Computed values

In₃GaP₃Bi (Pmm2, No. 25); LDA (remark: doubtful: it includes the strain energy of another functional's geometry); formation energy: -0.11 eV/atom
NaBaAs (F-43m, No. 216); vdW-DF-C09; formation energy: -0.92 eV/atom
In2PbI4 (C2/m); HSE06; theoretical band gap: 2.16 eV
SnSeS₄ (P2/m, No. 10); BEEF-vdW (remark: doubtful); hole mass (harmonic mean over directions): 0.762 m_e
LaFClI (R3m); HSE06+D3; theoretical band gap: 4.21 eV
Ca₂SCl₂ (P-3m1, No. 164); LDA; volume: 23.8 Å³/atom
CuSnP₂ (I-42d, No. 122); PBEsol; lowest optical phonon at the zone centre (negative if imaginary): 84.51 cm⁻¹
Ca₆S₅Te (C2/m, No. 12); r²SCAN+rVV10; formation energy: -2.40 eV/atom
La₄Te₂Se₂H₃F (Cm, No. 8); LDA; hole mass (harmonic mean over directions): 2.865 m_e
MgAg₂SiSe₄ (I-42m, No. 121), [001] axis strained uniaxially by +3%; HSE06; mean transverse strain: -1.136 %
CsCl-type ZrRu; WC; theoretical band gap: 0.00 eV
MgGeP2O8 (C2/m); r²SCAN (remark: without LO-TO splitting); highest zone-center phonon: 1251 cm-1
ZrTaGa (P4/nmm, No. 129); r²SCAN; density: 9.975 g/cm³; mean distance to the nearest neighbour: 2.789 Å; lattice constant a: 3.885 Å; lattice constant c: 7.540 Å; mean distance from the Zr site to its 9 nearest neighbours: 3.038 Å
RbAgAsCl₆ (C2, No. 5), at the lattice parameters of KAgAsCl₆; r²SCAN+SOC (remark: doubtful: the average over energy may be far from the value at the Fermi level itself, and can even change the other way); density of states within about 0.2 eV of the Fermi level: 0.557 states/eV per atom
SrAg2PbCl6 (R-3); MN12-SX; theoretical smallest direct gap: 4.787 eV
Ba2ErPO6 (Fm-3m); HSE06; magnetic moment: 0.30 μB/atom
HfTaW₄C₄ (P2/m, No. 10); HISS; density of states within about 0.4 eV of the Fermi level: 0.311 states/eV per atom; energy of mixing from HfW2C2 and TaW2C2 in the R-3m structure: -2.967 meV/atom
Pb₅SeTe₄ (C2/m, No. 12); TASK (remark: doubtful); electron effective mass: 0.19 m_e
TaRu₂Ge (Fm-3m, No. 225); r²SCAN; volume: 14.6 Å³/atom
KTe (Pbam, No. 55), -2.4% (001) biaxial strain; LDA; energy relative to the unstrained cell: 5.048 meV/atom; mean in-plane stress, positive in tension: -1.092 GPa
CuPt₄ (I4/m, No. 87), -0.8% (001) biaxial strain; r²SCAN; lowest optical phonon at the zone centre (negative if imaginary): 100.7 cm⁻¹
ZrIr₂Pd (P4/mmm, No. 123); BEEF-vdW; formation energy: -0.67 eV/atom
TiTaSnSe₆ (P3m1, No. 156); r²SCAN+D3(BJ); theoretical band gap: 0.00 eV
zinc-blende CdSe (F-43m), -0.8% uniaxial strain along [111]; PET-OMat-S (machine-learned potential); mean lattice thermal conductivity at 300 K: 9.872 W/(m K); lattice thermal conductivity across the c axis at 300 K: 9.859 W/(m K); lattice thermal conductivity along the c axis at 300 K: 9.899 W/(m K); mean lattice thermal conductivity at 300 K with a single isotope of each element: 10.16 W/(m K) [observed: unstrained CdSe (hexagonal, P63mc): thermal conductivity = 6.9 W/(m K) (single crystal, along c); unstrained CdSe (hexagonal, point group 6mm, P63mc): thermal conductivity = 6.2 W/(m K) (single crystal, in the basal plane, 293 K); unstrained CdSe (wurtzite, P63mc): thermal conductivity = 6.2 W/(m K) (single crystal)]